Simulation summary

1. Sb(BO3)(TeO3) (P31c): r2SCAN+rVV10 volume per atom 12.4 A^3/atom
2. Rh5Ge3 (Pbam): r²SCAN theoretical density 10.72 g/cm^3, decomposition energy ΔE_d (compound minus competing phases) 25 meV per atom, atomization energy per atom 5.33 eV atom⁻¹, Fermi-level density of states 0.61 per eV per atom [expt.: density = 10.7 g/cm³]
3. Sr2Pr2As3Br (R-3m), temperature: 300: HSE κ_L along c at room temperature (HSE06, phonon BTE) 1.16 W m-1 K-1
4. Ba2LaAs2I (P-3m1): HSE magnetic moment 0.00 Bohr magnetons per atom
5. LiYMgWN4 (P21/c): a symmetry test for piezoelectricity max. k_t² 0.0 %, maximum longitudinal piezoelectric strain coefficient 0.0 pC/N, magnitude of the longitudinal piezoelectric coefficient d_33 along c 0.0 pC/N, piezoelectric coefficient e_33 along the direction of its maximum 0.00 C/m², max. clamped-film piezoelectric constant e31,f 0.00 C/m², maximum longitudinal piezoelectric voltage coefficient 0.0 mV m/N
6. CsNbWTe4 (Pbcm), temperature: 600, bands: hse06, carriers: holes, doping: 19: strained cells' stresses (r2SCAN) longitudinal elastic constant c_l (input to AMSET) 56 GPa
7. Pb4Cu2Se3S2 (C2/m): Meep, on r2SCAN with the gap of HSE06 polarization extinction ratio (PER) of the wire grid at 365 nm 51.5 dB, WGP transmittance at 365 nm 54 %
8. Y2CS (Fd-3m): HSE computed smallest valence-to-conduction band separation at the same k-point 0.37 eV, theoretical density 4.88 g/cm^3
9. D022 TaPt3, spin-orbit: if heavy: the Boltzmann equation for a metal (r2SCAN, scaled by Ziman's formula, with PBEsol's spin-orbit correction) ρ_ph(77 K) from Ziman's formula (r2SCAN, with any SOC correction) 2.50 μΩ·cm
10. Li5AgSb2 (P-4m2): r²SCAN heat of formation -0.62 eV atom⁻¹
11. Be4ZnSiC4 (P-4m2), (110) surface: r²SCAN work function Φ 4.62 eV
12. CuZnVO4(OH) (P212121): r²SCAN B_0 53 GPa
13. CaScB3O7 (P21), temperature: 300: r²SCAN phonon thermal conductivity along the c axis at room temperature from r2SCAN Boltzmann transport calculations 10.98 W m-1 K-1
14. InGe2P (Pmn21): r2SCAN+rVV10 (remark: without LO-TO splitting) maximum zone-center phonon frequency (no LO-TO splitting) 361 cm^-1
15. zinc silicate-III: r²SCAN (remark: without LO-TO splitting) maximum zone-center phonon frequency (no LO-TO splitting) 1026 cm^-1
16. ZnGaPS (Pmm2): r²SCAN theoretical density 4.10 g/cm^3, decomposition energy ΔE_d (compound minus competing phases) 87 meV per atom, atomization energy per atom 3.33 eV atom⁻¹
17. Si2OS3 (R-3): HSE computed smallest valence-to-conduction band separation at the same k-point 5.18 eV
18. Cd2Sn2GeTe3SeS (P3m1): r2SCANh magnetic moment 0.00 Bohr magnetons per atom
19. Be6SiO8 (Pnma): r²SCAN theoretical density 3.06 g/cm^3, decomposition energy ΔE_d (compound minus competing phases) 47 meV per atom, atomization energy per atom 6.29 eV atom⁻¹
20. CoFeAu2O4 (P2/m), temperature: 300: HSE (remark: without scattering by spins) lattice thermal conductivity along the most conductive direction at room temperature from the Boltzmann transport equation with HSE06 29.75 W m-1 K-1, direction-averaged LTC in the isotopically pure limit at room temperature (phonon BTE at the HSE06 level) 24.59 W m-1 K-1, BTE-calculated a-axis lattice thermal conductivity κ_L at room temperature at the HSE06 level 18.49 W m-1 K-1, lattice contribution to the thermal conductivity along b at room temperature (Boltzmann transport, HSE06 hybrid functional) 25.39 W m-1 K-1, κ_L along c at room temperature (HSE06, phonon BTE) 28.76 W m-1 K-1
21. PbZr2SnSe6 (R-3): r2SCAN, without spin-orbit coupling, averaged at 300 K, over all directions average effective mass of holes 1.04 m0
22. PtGeS (Pca21): HSE heat of formation -0.71 eV atom⁻¹
23. (C2H6)(CH4)(AsClF2)·2HF (P1): r2SCAN+rVV10 theoretical density 1.70 g/cm^3, atomization energy per atom 3.60 eV atom⁻¹
24. CuCdPt2O6 (Cmmm): r2SCAN+U magnetic moment 0.00 Bohr magnetons per atom
25. Mg2BC (R3m): r²SCAN heat of formation 0.06 eV atom⁻¹
26. Ba2Sn (Fm-3m): r²SCAN rigidity modulus 11 GPa, Young's modulus E 27 GPa
27. ScGaNb2O8 (Cm): Meep, on r2SCAN with the gap of HSE06 polarization extinction ratio (PER) of the wire grid at 193 nm 45.7 dB, WGP transmittance at 193 nm 17 %
28. Cs5SnP3 (P21/c), temperature: 300: r2SCAN+rVV10 lattice contribution to the thermal conductivity at room temperature, maximized over direction (Boltzmann equation, r2SCAN functional) 0.27 W m-1 K-1, isotropic average of the lattice thermal conductivity tensor at room temperature without isotopic disorder (phonon Boltzmann equation, r2SCAN meta-GGA) 0.26 W m-1 K-1, four-phonon contribution to the total scattering rate of heat-carrying phonons at room temperature (BTE, r2SCAN) 18.4 %, thermal-conductivity-weighted median phonon mean free path at room temperature from r2SCAN BTE calculations 3.2 nm, aa component of the lattice thermal conductivity tensor at room temperature (BTE with r2SCAN force constants) 0.24 W m-1 K-1, component of the lattice thermal conductivity tensor along b at room temperature (DFT-r2SCAN, BTE) 0.27 W m-1 K-1
29. LaInS2 (R-3m): HSE computed band gap 1.98 eV
30. In5SnO8 (F-43m): r2SCAN+rVV10 rigidity modulus 25 GPa, Young's modulus E 70 GPa
31. molybdenum dihydride (MoH2) (Fm-3m), spin-orbit: if heavy: r²SCAN ω_log (r2SCAN, with any SOC correction) 17.9 meV, clean-limit λ_L (r2SCAN, SOC-corrected where applicable) 38 nm, ξ_0 (clean limit, r2SCAN + any SOC correction) 34 nm, superconducting gap variation across the Fermi surface (r2SCAN, SOC-corrected where applicable) 41 %, product λ⟨ω²⟩ of EPC constant and mean square phonon frequency in r2SCAN, with any SOC correction 1483 meV²
32. Rb4SnO4 (P212121): r²SCAN heat of formation -1.60 eV atom⁻¹